DFT-r2SCAN run on Ta2RuFe3(10-10) slab in P63/mmc, film thickness 12.4 Å finished: net magnetic moment = 1.2 μB/atom
SOGGA run on TiIn, film, in (001) orientation,, ~10 Å thick ({10-10} of the parent hexagonal lattice), outermost In replaced by Au finished: net magnetic moment = 0.4 μB/atom
DFT-r2SCAN run on MnFe2Ge, (110) film, about 8 Å thick, with Ru for the outermost Fe (remark: doubtful) finished: net magnetic moment = 1.6 μB/atom
DFT (LDA) run on Co3Ni3In2 in Fmmm finished: net magnetic moment = 0.6 μB/atom
DFT-PBEsol run on BaVF6 in R-3 finished: net magnetic moment = 0.1 μB/atom
DFT-PBEsol run on LaNiO6I(11-20) slab in P312, film thickness 10.4 Å finished: net magnetic moment = 0.1 μB/atom
DFT-PBEsol run on TaMnCo2 in Fm-3m finished: net magnetic moment = 1.4 μB/atom
DFT-r2SCAN run on SmSF in P4/nmm finished: net magnetic moment = 1.7 μB/atom
PBEsol+U+SOC run on EuNiSi2 in Cmcm (remark: not the ground state) finished: net magnetic moment = 1.7 μB/atom
r2SCAN+rVV10 run on Co2Pd3Ni4(001) slab in C2/m, film thickness 11.0 Å finished: net magnetic moment = 0.9 μB/atom
r2SCAN+rVV10 run on NiO in I4/mmm finished: net magnetic moment = 1.0 μB/atom
DFT-PBEsol run on MnRuBi3P in Pm (remark: not the ground state) finished: net magnetic moment = 0.4 μB/atom
optB88-vdW run on Fe3Al2B2(110) slab in Cmmm, film thickness 11.4 Å finished: net magnetic moment = 0.4 μB/atom
DFT-PBEsol run on Co2Pt2NiAl(010) slab in C2/m, film thickness 5.5 Å finished: net magnetic moment = 0.7 μB/atom
DFT (LDA) run on UCuSb2(101) slab in P4/nmm, film thickness 7.8 Å finished: net magnetic moment = 0.6 μB/atom
DFT-PBEsol run on SrMg2Ir2, film, in (100) orientation,, roughly 11 angstroms thick, using the ordered phase's crystallographic axes, outermost iridium atoms replaced by ruthenium finished: net magnetic moment = 0.2 μB/atom
DFT-HSE06 run on TiVO4 in P21/m finished: net magnetic moment = 0.2 μB/atom
DFT (LDA) run on Co2PtNi2(10-11) slab in R-3m, film thickness 6.7 Å finished: net magnetic moment = 1.1 μB/atom
DFT-HSE06 run on Tl2CrFI3 in Immm finished: net magnetic moment = 0.6 μB/atom
DFT (LDA) run on Ni(111) slab, film thickness 18.0 Å finished: net magnetic moment = 0.6 μB/atom
DFT-PBEsol run on MnFe6Al5, film, in (010) orientation,, around 12 Å thick, {110} surface in the parent cubic setting, substitutional Ga on the outermost Al sites finished: net magnetic moment = 0.6 μB/atom
HISS run on AgTl2CrCl6 in C2/m finished: net magnetic moment = 0.3 μB/atom
DFT-HSE06 run on FeCo2Pt(100) slab in I-4m2, film thickness 3.6 Å finished: net magnetic moment = 2.0 μB/atom
DFT (LDA) run on MnNi3Te4 in P-43m (remark: not the ground state) finished: net magnetic moment = 0.3 μB/atom